Computed values

At the r²SCAN level, WTiN [Pmn21] (on the lattice of ZrTiN) shows a theoretical band gap E_g of 0.0 eV.